DFT results

CdInAsS [R3m]; HSE06 hybrid DFT; theoretical E$_g$ 0.87 eV
Sc$_3$Cu$_4$Si$_4$ [Immm, orthorhombic]; r2SCAN meta-GGA; intraband plasma energy at the r2SCAN level 3.17 eV; electrical resistivity of a square nanowire 8 nm wide at 300 K (r2SCAN) 31.8 uOhm cm; phonon-limited resistivity at 77 K from the Ziman formula (r2SCAN) 1.90 uOhm cm; Drude momentum relaxation time at T = 300 K calculated with r²SCAN 29.4 fs; r2SCAN phonon-limited TCR at 300 K 0.391 % per K; r2SCAN electrical resistivity anisotropy ratio (max/min) 2.47